First-principles data

| compound | symmetry | functional | remark | ΔE_mix vs. Fm-3m Cs2AgSbCl6 and Fm-3m K2AgSbCl6 [meV atom⁻¹] |
|---|---|---|---|---|
| AgKCsSbCl6 | F-43m | DFT (PBE) | doubtful: it includes the strain energy of another functional's geometry | 0.887 |